Relaxed structures from a DFT study of Mn on Al's site at the Al core of the 30° Shockley partial in AlAs (F-43m)

They can include metastable forms and reference structures, such as a clean host or a free molecule. Learned potentials proposed many of the starting structures, and made any amorphous part.

The defect in the dipole's cell (Al287As288Mn, charge +3, net moment 3 μB), relaxed in r2SCAN:
576
Lattice="21.4726 -19.6914 0.9582 20.3661 19.6914 -0.876 0 0 16.0645" pbc="T T T"
As 12.511 9.413 -0.372
Al 14.845 10.227 -0.262
Al 28.765 10.234 -0.316
As 14.871 12.699 -0.252
As 17.214 6.142 -0.201
As 24.181 6.133 -0.161
Al 19.537 6.952 -0.166
Al 26.485 6.959 -0.212
As 19.51 9.411 -0.191
As 26.46 9.409 -0.231
Al 21.83 10.224 -0.183
As 21.832 12.683 -0.16
Al 17.208 13.505 -0.175
Al 24.146 13.499 -0.186
As 21.938 2.855 -0.072
Al 17.284 3.687 -0.127
Al 24.24 3.678 -0.088
As 17.272 15.971 -0.102
As 24.169 15.957 -0.116
Al 19.61 16.804 -0.07
Al 15.24 0.416 0.046
Al 28.95 0.431 0.042
As 12.995 -0.462 0.128
As 19.762 -0.416 0.062
As 26.681 -0.43 0.096
Al 22.069 0.4 0.055
Al 19.9 -2.871 0.177
Al 13.016 -2.924 0.28
Al 26.889 -2.885 0.261
As 29.333 -6.968 0.399
As 31.673 -3.623 0.407
Al 10.743 -6.307 0.459
Al 31.659 -6.119 0.491
As 10.778 -3.898 0.465
As 8.401 -7.017 0.586
Al 6.103 -2.903 0.7
Al 34.028 -2.859 0.775
As 6.15 -0.431 0.839
Al 3.913 0.443 0.939
As 41.267 -0.421 1.031
As 34.194 -0.372 1.057
Al 38.975 0.423 1.077
As 4.24 2.885 1.193
Al 6.601 3.683 1.266
Al 34.578 3.78 1.442
As 6.655 6.143 1.373
As 34.593 6.215 1.495
Al 9.001 6.924 1.558
Al 11.344 10.247 1.616
As 11.441 2.816 1.665
As 32.255 3.055 1.673
As 13.705 6.136 1.713
Al 29.936 7.027 1.676
As 29.936 9.464 1.68
As 9.596 -0.617 1.75
Al 13.763 3.676 1.79
As 27.652 6.155 1.793
Al 16.035 6.953 1.792
Al 23.017 6.951 1.846
As 16.018 9.416 1.758
As 22.989 9.407 1.823
Al 18.347 10.226 1.813
Al 25.301 10.223 1.786
As 18.363 12.69 1.835
As 25.296 12.676 1.807
As 18.456 2.862 1.905
As 25.405 2.86 1.93
Al 20.77 3.678 1.925
Al 27.691 3.703 1.864
As 20.704 6.134 1.852
Al 20.687 13.507 1.857
As 20.74 15.969 1.932
Al 23.062 16.803 1.917
Al 21.09 -15.98 2.145
As 16.309 -0.414 2.11
As 23.234 -0.427 2.082
As 30.105 -0.432 2.085
Al 11.786 0.402 2.055
Al 18.612 0.41 2.072
Al 25.522 0.407 2.079
Al 32.239 0.684 2.105
As 18.769 -16.812 2.175
As 21.149 -13.523 2.235
Al 23.475 -12.707 2.249
As 21.075 -3.693 2.194
Al 16.439 -2.87 2.216
Al 23.388 -2.881 2.207
Al 16.542 -12.674 2.291
As 16.534 -10.226 2.325
As 23.492 -10.246 2.283
Al 18.851 -9.415 2.282
Al 25.82 -9.438 2.331
As 18.822 -6.961 2.27
As 25.81 -6.974 2.309
Al 14.182 -6.161 2.348
Al 21.138 -6.149 2.258
As 14.14 -3.704 2.308
As 28.095 -3.696 2.302
Al 28.136 -6.164 2.383
Al 9.563 -3.017 2.39
Al 30.42 -2.875 2.361
As 30.494 -10.287 2.476
Al 11.893 -9.441 2.46
As 11.88 -6.998 2.492
As 32.836 -6.959 2.524
Al 7.239 -6.208 2.607
Al 35.177 -6.17 2.703
As 7.253 -3.759 2.659
Al 7.5 0.413 2.728
As 35.233 -3.694 2.767
Al 37.593 -2.892 2.866
As 2.841 -0.424 2.954
Al 0.554 0.423 2.998
As 37.795 -0.429 3.051
Al 35.524 0.431 3.079
As 7.82 2.821 3.26
As 35.685 2.882 3.405
Al 33.437 7.013 3.526
Al 10.19 3.586 3.607
As 10.181 6.07 3.595
As 12.511 9.41 3.646
Al 31.099 3.852 3.694
As 31.105 6.27 3.671
Al 12.51 6.931 3.7
Al 28.773 10.251 3.705
As 14.943 2.857 3.839
As 17.208 6.136 3.817
Al 26.489 6.969 3.805
As 19.511 9.411 3.825
As 26.467 9.421 3.786
Al 14.844 10.227 3.755
Al 21.831 10.228 3.833
As 14.867 12.699 3.764
Al 17.202 13.505 3.842
Al 24.161 13.51 3.83
As 21.944 2.859 3.946
As 28.864 2.88 3.868
Al 17.272 3.676 3.893
Al 24.244 3.685 3.929
As 24.185 6.139 3.857
Al 19.532 6.95 3.852
As 21.843 12.69 3.856
As 17.259 15.971 3.917
As 24.216 15.974 3.898
Al 19.595 16.801 3.947
As 22.228 -16.81 4.148
As 19.795 -0.418 4.079
As 26.686 -0.429 4.107
Al 15.084 0.409 4.085
Al 22.088 0.406 4.08
Al 28.956 0.423 4.081
Al 17.633 -15.972 4.196
Al 24.561 -15.982 4.166
As 17.608 -3.694 4.22
As 24.573 -3.7 4.235
Al 19.913 -2.873 4.195
As 12.747 -0.429 4.191
As 17.677 -13.516 4.283
As 24.629 -13.524 4.26
Al 19.997 -12.696 4.25
Al 26.964 -12.714 4.329
As 20.005 -10.238 4.287
Al 15.379 -9.419 4.345
Al 22.327 -9.425 4.288
As 15.355 -6.97 4.34
As 22.306 -6.966 4.273
Al 24.63 -6.16 4.303
Al 17.664 -6.148 4.28
Al 12.957 -2.882 4.3
Al 26.89 -2.883 4.279
As 13.071 -10.245 4.434
As 26.994 -10.248 4.351
As 29.339 -6.961 4.412
As 31.696 -3.62 4.414
Al 29.329 -9.442 4.46
Al 10.688 -6.144 4.484
Al 31.668 -6.119 4.503
As 10.644 -3.656 4.496
As 8.393 -6.991 4.605
Al 6.175 -2.902 4.712
Al 34.067 -2.89 4.775
As 6.434 -0.436 4.807
Al 4.095 0.412 4.927
As 34.377 -0.434 5.087
As 41.213 -0.424 5.054
Al 38.93 0.425 5.097
Al 32.232 0.676 5.081
As 4.269 2.868 5.2
Al 6.618 3.673 5.265
Al 34.591 3.784 5.436
As 6.664 6.137 5.377
As 34.598 6.218 5.512
Al 9.005 6.926 5.567
Al 11.345 10.249 5.631
As 11.397 2.787 5.707
As 32.286 3.024 5.652
As 13.693 6.119 5.734
Al 29.942 7.024 5.699
As 29.938 9.461 5.7
Al 13.739 3.652 5.816
As 27.655 6.158 5.808
Al 16.026 6.944 5.809
As 16.014 9.41 5.774
As 22.987 9.406 5.84
Al 18.344 10.224 5.829
Al 25.299 10.22 5.803
As 18.362 12.688 5.849
As 25.291 12.672 5.829
As 18.46 2.863 5.919
As 25.41 2.86 5.945
Al 20.772 3.681 5.939
Al 27.693 3.707 5.864
As 20.704 6.136 5.868
Al 23.016 6.952 5.862
Al 20.687 13.508 5.869
As 20.742 15.971 5.939
Al 23.065 16.808 5.919
As 16.326 -0.42 6.064
As 23.251 -0.423 6.109
As 30.259 -0.381 6.071
Al 18.62 0.411 6.058
Al 25.545 0.407 6.103
As 18.757 -16.81 6.19
Al 21.081 -15.977 6.162
As 21.08 -3.69 6.217
Al 16.438 -2.874 6.215
Al 23.394 -2.878 6.227
As 21.145 -13.519 6.251
Al 16.546 -12.672 6.307
Al 23.47 -12.698 6.266
As 16.536 -10.223 6.346
As 23.494 -10.238 6.299
Al 18.853 -9.413 6.301
Al 25.823 -9.43 6.349
As 18.824 -6.958 6.292
As 25.818 -6.964 6.324
Al 14.186 -6.166 6.347
Al 21.141 -6.147 6.277
As 14.141 -3.712 6.285
As 28.119 -3.68 6.312
Al 11.658 0.389 6.274
Al 11.894 -9.446 6.441
As 11.883 -7.005 6.438
Al 28.147 -6.152 6.397
Al 30.445 -2.843 6.355
As 30.496 -10.285 6.489
As 32.836 -6.957 6.541
Al 7.233 -6.219 6.638
Al 9.536 -3.013 6.629
Al 35.179 -6.175 6.726
As 7.231 -3.773 6.715
As 35.234 -3.7 6.796
Al 37.591 -2.89 6.891
As 2.866 -0.416 6.9
Al 0.571 0.424 6.969
Al 7.368 0.438 6.95
As 37.777 -0.423 7.094
Al 35.513 0.471 7.13
As 9.54 -0.608 7.252
As 7.781 2.856 7.297
As 35.681 2.908 7.423
Al 33.437 7.025 7.54
Al 10.166 3.605 7.637
As 10.173 6.084 7.613
Al 31.106 3.782 7.683
As 31.125 6.217 7.679
Al 12.506 6.936 7.716
As 12.51 9.415 7.662
Al 28.767 10.233 7.724
As 17.213 6.144 7.832
Al 26.486 6.96 7.821
As 19.509 9.412 7.842
As 26.461 9.409 7.803
Al 14.845 10.226 7.772
Al 21.829 10.226 7.85
As 14.871 12.697 7.784
Al 24.145 13.5 7.847
As 14.965 2.859 7.852
As 28.858 2.893 7.881
Al 17.282 3.689 7.905
Al 24.243 3.681 7.944
As 24.182 6.135 7.873
Al 19.536 6.954 7.867
As 21.831 12.684 7.874
Al 17.207 13.507 7.859
As 17.271 15.973 7.934
As 24.168 15.958 7.917
As 21.941 2.856 7.961
Al 19.61 16.805 7.963
As 19.766 -0.414 8.098
As 26.763 -0.421 8.111
Al 15.237 0.417 8.08
Al 22.074 0.403 8.095
Al 29.041 0.457 8.055
As 22.233 -16.81 8.154
Al 17.637 -15.967 8.216
Al 24.568 -15.984 8.169
As 17.592 -3.686 8.237
As 24.59 -3.691 8.249
Al 19.902 -2.869 8.21
As 12.993 -0.461 8.161
As 17.68 -13.512 8.301
As 24.632 -13.525 8.266
Al 20 -12.693 8.268
Al 26.969 -12.723 8.338
As 20.01 -10.236 8.303
Al 22.332 -9.422 8.305
As 22.315 -6.962 8.289
Al 24.638 -6.153 8.318
Al 17.654 -6.143 8.297
Al 13.015 -2.923 8.312
Al 26.912 -2.879 8.291
As 26.996 -10.254 8.365
As 13.053 -10.221 8.45
Al 15.37 -9.413 8.361
As 15.34 -6.961 8.358
As 29.338 -6.962 8.429
As 31.685 -3.616 8.429
Al 29.329 -9.444 8.475
Al 10.743 -6.307 8.492
Al 31.665 -6.116 8.52
As 10.778 -3.898 8.498
As 8.402 -7.019 8.623
Al 6.102 -2.902 8.733
Al 34.051 -2.898 8.799
As 6.148 -0.43 8.872
Al 3.911 0.444 8.972
As 34.322 -0.425 9.101
As 41.27 -0.421 9.061
Al 38.979 0.425 9.104
As 4.238 2.885 9.225
Al 6.6 3.683 9.298
As 6.654 6.144 9.404
Al 34.605 3.786 9.468
As 34.598 6.219 9.526
Al 9 6.926 9.59
Al 11.342 10.251 9.649
Al 32.275 0.661 9.663
As 11.44 2.817 9.698
As 32.283 3.041 9.699
As 13.705 6.138 9.746
Al 29.953 7.001 9.707
As 29.943 9.443 9.714
As 9.595 -0.616 9.783
Al 13.762 3.678 9.822
As 27.659 6.154 9.822
Al 16.034 6.954 9.826
As 16.018 9.418 9.793
Al 18.346 10.228 9.846
Al 25.301 10.223 9.818
As 25.296 12.676 9.84
As 18.456 2.863 9.937
Al 27.695 3.705 9.894
As 20.703 6.136 9.884
Al 23.017 6.952 9.878
As 22.988 9.407 9.855
As 18.361 12.691 9.869
Al 20.686 13.508 9.89
As 25.413 2.857 9.957
Al 20.77 3.68 9.955
As 20.738 15.971 9.965
Al 23.06 16.804 9.95
As 16.308 -0.414 10.142
As 23.272 -0.421 10.107
As 30.196 -0.41 10.137
Al 11.785 0.403 10.088
Al 18.61 0.411 10.103
Al 25.573 0.405 10.102
As 18.766 -16.809 10.205
Al 21.089 -15.979 10.176
As 21.084 -3.688 10.224
Al 16.439 -2.87 10.247
Al 23.399 -2.877 10.237
As 21.15 -13.521 10.266
Al 16.548 -12.672 10.323
Al 23.476 -12.704 10.28
As 23.496 -10.243 10.315
Al 18.853 -9.412 10.313
As 18.826 -6.958 10.301
As 25.817 -6.967 10.34
Al 21.143 -6.146 10.288
As 14.14 -3.706 10.34
As 28.117 -3.684 10.335
As 16.537 -10.224 10.356
Al 25.824 -9.433 10.363
Al 14.182 -6.163 10.379
Al 28.145 -6.155 10.415
Al 9.563 -3.016 10.423
Al 30.451 -2.876 10.397
As 30.494 -10.285 10.508
Al 11.894 -9.447 10.49
As 11.881 -7.003 10.523
As 32.832 -6.953 10.56
Al 7.238 -6.207 10.64
Al 35.177 -6.176 10.742
As 7.253 -3.758 10.692
As 35.233 -3.701 10.811
Al 7.498 0.414 10.76
Al 37.59 -2.89 10.903
As 2.838 -0.423 10.987
Al 0.551 0.423 11.032
As 37.807 -0.424 11.084
Al 35.547 0.461 11.142
As 7.819 2.822 11.292
As 35.687 2.907 11.454
Al 10.189 3.587 11.639
As 10.181 6.071 11.627
Al 33.441 7.002 11.562
As 31.121 6.218 11.703
Al 12.509 6.933 11.732
As 12.51 9.413 11.678
Al 28.776 10.245 11.732
Al 31.1 3.783 11.753
As 17.208 6.135 11.849
Al 26.491 6.966 11.835
As 26.468 9.418 11.817
Al 14.843 10.228 11.79
As 14.864 12.702 11.805
As 14.942 2.856 11.87
As 28.851 2.884 11.905
Al 17.272 3.676 11.925
As 24.188 6.137 11.886
Al 19.532 6.95 11.884
As 19.511 9.411 11.857
Al 21.831 10.228 11.865
As 21.843 12.69 11.888
Al 17.201 13.507 11.876
Al 24.161 13.51 11.862
As 24.216 15.975 11.93
As 21.946 2.858 11.973
Al 24.247 3.682 11.957
As 17.255 15.973 11.954
Al 19.592 16.801 11.982
As 19.801 -0.418 12.104
As 26.74 -0.422 12.135
Al 15.083 0.408 12.116
Al 22.099 0.404 12.098
Al 29.023 0.447 12.148
As 22.226 -16.809 12.179
Al 17.638 -15.967 12.233
Al 24.56 -15.983 12.197
Al 19.915 -2.874 12.223
As 12.746 -0.429 12.223
As 17.682 -13.511 12.317
As 24.629 -13.524 12.291
Al 20.002 -12.693 12.283
As 20.007 -10.235 12.318
Al 22.33 -9.423 12.319
As 22.31 -6.963 12.305
Al 24.634 -6.157 12.334
Al 17.664 -6.15 12.311
As 17.609 -3.694 12.25
As 24.581 -3.695 12.265
Al 12.957 -2.883 12.332
Al 26.902 -2.88 12.312
Al 26.964 -12.714 12.361
As 26.994 -10.248 12.383
Al 15.379 -9.423 12.376
As 15.354 -6.973 12.371
As 29.338 -6.96 12.447
As 13.07 -10.252 12.466
Al 29.328 -9.441 12.492
Al 10.688 -6.147 12.515
Al 31.664 -6.108 12.542
As 10.644 -3.658 12.527
As 31.69 -3.607 12.469
As 8.395 -6.997 12.635
Al 6.174 -2.9 12.744
Al 34.065 -2.863 12.813
As 6.433 -0.435 12.839
Al 4.094 0.413 12.959
As 34.358 -0.407 13.076
As 41.211 -0.424 13.091
Al 38.926 0.424 13.139
As 4.268 2.869 13.232
Al 6.618 3.673 13.297
As 6.663 6.137 13.409
Al 34.579 3.787 13.499
As 34.6 6.225 13.554
Al 9.005 6.926 13.599
As 11.397 2.787 13.739
As 32.283 3.023 13.723
Al 29.948 7.009 13.725
As 29.939 9.45 13.725
Al 11.344 10.251 13.664
Al 13.739 3.652 13.848
As 13.694 6.118 13.766
As 27.655 6.156 13.839
Al 16.027 6.943 13.841
As 16.015 9.409 13.807
Al 25.3 10.218 13.833
As 18.461 2.862 13.949
Al 27.688 3.706 13.913
As 20.705 6.134 13.898
Al 23.018 6.949 13.892
As 22.988 9.405 13.87
Al 18.345 10.223 13.861
As 18.363 12.688 13.881
As 25.291 12.671 13.86
Al 20.688 13.507 13.902
As 25.404 2.856 13.975
Al 20.774 3.678 13.968
As 20.743 15.97 13.971
Al 23.065 16.808 13.951
As 16.327 -0.421 14.094
As 23.247 -0.425 14.129
Al 18.623 0.409 14.085
Al 25.544 0.402 14.118
Mn 32.395 0.594 14.143
As 18.757 -16.811 14.227
Al 21.081 -15.979 14.196
As 21.078 -3.692 14.246
Al 16.439 -2.876 14.246
As 30.163 -0.406 14.183
As 21.145 -13.521 14.284
Al 16.551 -12.672 14.343
Al 23.47 -12.701 14.298
As 23.491 -10.241 14.331
Al 18.854 -9.414 14.333
As 18.822 -6.959 14.323
Al 21.14 -6.149 14.308
As 14.141 -3.713 14.316
Al 23.393 -2.881 14.255
Al 11.659 0.389 14.306
As 16.536 -10.223 14.379
Al 25.82 -9.436 14.381
As 25.81 -6.972 14.357
Al 14.186 -6.169 14.379
Al 28.137 -6.165 14.433
As 28.098 -3.697 14.351
Al 30.416 -2.851 14.418
As 30.495 -10.285 14.521
Al 11.894 -9.45 14.473
As 11.882 -7.008 14.469
As 32.832 -6.955 14.575
Al 7.234 -6.219 14.666
As 7.231 -3.773 14.745
Al 9.537 -3.013 14.66
Al 35.171 -6.163 14.762
As 35.22 -3.682 14.84
Al 37.581 -2.888 14.927
As 2.866 -0.416 14.933
Al 0.571 0.423 15.004
Al 7.369 0.438 14.982
As 37.767 -0.425 15.141
Al 35.495 0.456 15.147
As 9.541 -0.608 15.283
As 7.782 2.857 15.329
As 35.684 2.898 15.47
As 10.173 6.083 15.645
Al 33.43 7.025 15.579
Al 10.167 3.604 15.669
Al 31.096 3.797 15.725
As 31.111 6.236 15.724
Al 12.506 6.935 15.748
As 14.966 2.858 15.883
As 28.847 2.883 15.92
As 22.234 -16.811 16.188
Al 24.569 -15.985 16.202
Al 17.633 -15.97 16.253
As 17.68 -13.515 16.337
As 24.632 -13.527 16.299
Al 19.999 -12.696 16.302
As 20.007 -10.239 16.336
Al 22.328 -9.427 16.338
As 22.308 -6.968 16.322
Al 17.653 -6.145 16.33
As 17.59 -3.687 16.269
As 24.572 -3.701 16.283
Al 26.969 -12.726 16.371
As 26.994 -10.257 16.398
Al 15.369 -9.414 16.396
As 15.339 -6.961 16.391
Al 24.63 -6.161 16.352
As 13.05 -10.219 16.485
Al 29.327 -9.448 16.508
